Computed values

[r2SCAN+rVV10] a free-standing (-111) film of 8 cation layers cut from monoclinic (P21/c) Hf0.5Zr0.5O2, Hf and Zr in alternate planes, bare (remark: not checked against measurements): interlayer spacing between cation layers 7 and 8 (numbered from the surface with the higher vacuum level) = 3.165 angstrom